Calculated properties

Q: What does TASK on r2SCAN geometries give for the F-43m phase of SiGe with C-for-Si substitution at 6.25% of the Si positions (doping level 1.5×10²¹ cm⁻³) (ordered-alloy model without spin-orbit coupling, periodic arrangement of neutral dopant atoms, undoped bulk r2SCAN cell dimensions) (remark: not checked against measurements)?
A: The shift of the valence band edge on doping (aligned at the host's cores) is -0.012 eV, the spectral weight kept by the valence band edge is 95 %, the share of the valence band edge on C is 3.0 %, the shift of the conduction band edge on doping (aligned at the host's cores) is -0.004 eV, the spectral weight kept by the conduction band edge is 93 % and the share of the conduction band edge on C is 4.5 %.

Q: What does LAK on r2SCAN geometries give for Tl-doped InGaZnO4 (R3m, 11.1% of Ga sites substituted, 1.4×10²¹ cm⁻³) (host crystal with unmixed Ga and Zn layers at its undoped r2SCAN lattice constants, regularly spaced neutral dopants, without spin-orbit effects) (remark: not checked against measurements)?
A: The shift of the valence band edge on doping (aligned at the host's cores) is 0.027 eV, the spectral weight kept by the valence band edge is 96 %, the share of the valence band edge on Tl is 0.1 %, the shift of the conduction band edge on doping (aligned at the host's cores) is -0.179 eV, the spectral weight kept by the conduction band edge is 96 % and the share of the conduction band edge on Tl is 9.4 %.

Task: estimate the LAK on r2SCAN geometries result for Nb-doped InGaZnO4 (R3m, 25% of In sites substituted, 3.1×10²¹ cm⁻³) (crystal with Ga and Zn in separate layers, periodic array of neutral dopants, at the undoped r2SCAN lattice, site symmetry 3m, no spin-orbit coupling) (remark: not checked against measurements; another form is close in energy, and other methods may prefer it; its carriers are neither clearly free nor bound).
Answer: shift of the valence band edge on doping (aligned at the host's cores) 0.011 eV, spectral weight kept by the valence band edge 98 %, share of the valence band edge on Nb 0.1 % and spin splitting of the valence band edge (minority minus majority) 0.004 eV

Task: estimate the LAK on r2SCAN geometries result for Si-site-doped SiGe (F-43m) with 3.7×10²⁰ Sn atoms per cm³ (1.56% of that sublattice) (ordered-alloy model without spin-orbit coupling, periodic arrangement of neutral dopant atoms, undoped bulk r2SCAN cell dimensions) (remark: not checked against measurements).
Answer: shift of the valence band edge on doping (aligned at the host's cores) 0.022 eV, spectral weight kept by the valence band edge 98 %, share of the valence band edge on Sn 2.1 %, shift of the conduction band edge on doping (aligned at the host's cores) 0.000 eV, spectral weight kept by the conduction band edge 99 % and share of the conduction band edge on Sn 0.9 %